Calculated properties

Q: What does r²SCAN+rVV10 give for Sb$_{10}$Se$_{3}$ in R$\bar{3}$m?
A: The energy of formation is -0.09 eV/atom.